Simulation summary

Compound	Space group	Case	Theory	κ_L ∥ a (within one 100 nm grain) [W m-1 K-1]	Lattice contribution to the thermal conductivity along b within one grain of size 100 nm [W m-1 K-1]	Intragrain lattice thermal conductivity along c for a grain size of 100 nm [W m-1 K-1]
MgTe	R-3m	for T = 600 K	r2SCAN+rVV10	2.8	2.8	0.48